{"compound": "Al2Tm5O2", "space_group": "No. 74", "system": "(0 1 1) surface plane", "method": "DFT-r2SCAN", "γ_surf [J/m^2]": 1.02}
{"compound": "NiSrGe2", "space_group": "No. 63", "system": "(1 1 0) surface plane, no spin", "method": "DFT-r2SCAN", "γ_surf [J/m^2]": 0.87}
{"compound": "Lu3Sb2Se", "space_group": "No. 71", "system": "(1 0 3) surface plane", "method": "DFT-r2SCAN", "γ_surf [J/m^2]": 0.57}
{"compound": "InFe3Ge2", "space_group": "No. 191", "system": "(0001) surface plane", "method": "DFT-r2SCAN", "γ_surf [J/m^2]": 1.41}
{"compound": "FeMn5", "space_group": "No. 65", "system": "(0 0 1) surface plane", "method": "DFT-r2SCAN", "γ_surf [J/m^2]": 2.10}
{"compound": "Cr2AlC MAX phase", "space_group": "P63/mmc", "system": "(0001) surface", "method": "DFT-r2SCAN", "γ_surf [J/m^2]": 2.44}
{"compound": "Pt8Si2B", "space_group": "C2/m", "system": "(40-1) surface", "method": "DFT-r2SCAN", "γ_surf [J/m^2]": 1.69}
{"compound": "Ag3Zr2", "space_group": "No. 129", "system": "(1 1 1) surface plane", "method": "DFT-r2SCAN", "γ_surf [J/m^2]": 1.52}
{"compound": "Y2Sr2O5", "space_group": "No. 64", "system": "(0 1 0) surface plane", "method": "DFT-r2SCAN", "γ_surf [J/m^2]": 1.06}
{"compound": "indium monoxide", "space_group": "No. 139", "system": "(2 1 3) surface plane", "method": "DFT-r2SCAN", "γ_surf [J/m^2]": 0.88}
{"compound": "CoTcSi4", "space_group": "No. 140", "system": "(1 1 0) surface plane, no spin", "method": "DFT-r2SCAN", "γ_surf [J/m^2]": 1.23}
{"compound": "BiSc2Te", "space_group": "No. 57", "system": "(2 1 1) surface plane", "method": "DFT-r2SCAN", "γ_surf [J/m^2]": 0.82}
{"compound": "Cu2Ga2Te3Se", "space_group": "C2", "system": "(11-1) surface", "method": "DFT-r2SCAN", "γ_surf [J/m^2]": 0.37}
{"compound": "SnAg2Ba2", "space_group": "No. 15", "system": "(1 0 0) surface plane", "method": "r²SCAN+rVV10", "γ_surf [J/m^2]": 0.72}
{"compound": "Nb7LaO12", "space_group": "No. 14", "system": "(1 1 1) surface plane", "method": "r²SCAN+rVV10", "remark": "may be polar", "γ_surf [J/m^2]": 1.72}
{"compound": "MoBi14O24", "space_group": "No. 1", "system": "(-1 1 1) surface plane", "method": "DFT-r2SCAN", "γ_surf [J/m^2]": 0.25}